First-principles data

1. NbAl3 (I4/mmm), D022 structure, in shear on (110) along [1-10], other stresses relaxed: DFT (r2SCAN) (remark: past the first instability in r2SCAN) bond distance r_Nb–Al (bond with the largest elongation, shear strain 19.2%) 3.046 Å, bond distance r_Nb–Al (bond with the largest elongation, shear strain 20.2%) 3.055 Å, bond distance r_Nb–Al (bond with the largest elongation, shear strain 21%) 3.063 Å, bond distance r_Nb–Al (bond with the largest elongation, shear strain 21.9%) 3.071 Å, bond distance r_Nb–Al (bond with the largest elongation, shear strain 22.8%) 3.078 Å, bond distance r_Nb–Al (bond with the largest elongation, shear strain 24.5%) 3.094 Å